Formula; Space group; Case; Theory; Result
baddeleyite (ZrO₂); -; S_O, charge +2, on the O site with 3 Zr at 2.05 to 2.16 Å, atom: Zr with 6 O at 2.04 to 2.28 Å and 1 S at 2.52 Å, 2.3 Å from the defect; r2SCAN; "QTAIM atomic charge of Zr in the ground state 2.56 e; Δq_Bader(Zr) relative to the pristine bulk -0.10 e"
ordered Hf₀.₅Zr₀.₅O₂; No. 7; Rh_Hf, polar orthorhombic phase, alternating Hf/Zr (001) layers, charge state -1; r2SCAN; "⟨q_Bader⟩ over 2 Zr atoms at 3.4 Å from the defect centre 2.67 e; Hf Bader charge (one atom, 3.4 Å from the defect center) 2.65 e; Zr Bader charge (one atom, 3.6 Å from the defect center) 2.66 e; Hf Bader charge (one atom, 3.6 Å from the defect center) 2.64 e; O Bader charge (one atom, 3.7 Å from the defect center) -1.32 e; Zr Bader charge (one atom, 3.7 Å from the defect center) 2.68 e"